Simulation summary

LDA gives monoclinic P21/c HfO2 with 12.5% cation-site Y doping and 3.12% of O sites vacant for charge compensation (in-plane lattice fixed to the polar phase's (001) plane at +2% biaxial strain, most stable orientation of this phase, one Hf28Y4O62 special quasirandom structure) (remark: not checked against measurements) a tr(ε^S)/3 (static, relative) of 17.1, a static out-of-plane κ at fixed strain, long and twofold axes in the film plane of 19.2, a mean electronic dielectric constant of 4.82, a lowest principal static dielectric constant at constant strain of 15.0, an intermediate principal value of the clamped static dielectric tensor of 17.3 and a highest principal static relative permittivity at constant strain of 19.2.